DFT results

Within HSE06 hybrid DFT, Tc on Ga's site in beta-Ga2O3 (C2/m) (charge +1, spin 3/2, on the Ga site with 6 O at a mean 2.00 Å, about Cs symmetry, nucleus: Tc with 6 O at 1.97 to 2.05 Å, part of the defect and with the most spin) (remark: transition-metal guests' couplings missed their lab check; the orbital term is left out, and may be large) is found to have an isotropic ⁹⁹Tc hyperfine coupling a of -335 MHz and a ⁹⁹Tc dipolar hyperfine constant b (A∥ = a + 2b) of 4.35 MHz.
Technetium incorporated on the magnesium sublattice (Tc_Mg) in magnesium monoxide (charge 0, spin 1/2, about D4h symmetry, nucleus: Tc with 6 O at 2.15 to 2.21 Å, part of the defect and with the most spin) was studied in r²SCAN on HSE06 geometries (remark: transition-metal guests' couplings missed their lab check; the orbital term is left out, and may be large), where its isotropic ⁹⁹Tc hyperfine coupling a equals -384 MHz and its ⁹⁹Tc dipolar hyperfine constant b (A∥ = a + 2b) equals -123 MHz.